DFT results

We ran r²SCAN on a Ga atom (bonded to 5 O; 3.48 Å from the defect) at an O vacancy with one H 2.1 Å away (charge -1; as H on metal; the missing O was bonded to 1 In and 2 Ga; the metals nearest to the vacant site are Ga at 1.4 Å, In at 1.7 Å, Ga at 2.5 Å, Ga at 3.4 Å and Ga at 3.4 Å) in a-InGaO (In:Ga = 1:1) (remark: not checked against measurements; a learned potential made the glass; the structure isn't a minimum in HSE06; metals trap two of the electrons, and in HSE06 such forms are almost never as stable as charge +1; without the cell's charged background, about 0.2 eV higher per unit of positive charge; with the core hole its sign may differ) and found that its initial-state Ga 1s binding-energy shift (relative to its element's mean in the defect-free film) is -0.09 eV and its initial-state Ga 1s binding-energy shift (relative to the same atom without the defect) is 0.02 eV.